Simulation summary

Within harmonic transition-state theory on rev-vdW-DF2, the reaction NHN* → N2* + H* on Mo(111) (remark: this method missed its lab check on barriers) is found to have a log10(kf/s⁻¹) at 200 °C of 5.9, a log10(kf/s⁻¹) at 300 °C of 7.2, a log10(kf/s⁻¹) at 400 °C of 8.1 and a log₁₀(k_−1/s⁻¹), reverse step, per site with θ = 1 for each reacting adsorbate, T = 300 °C of 0.7.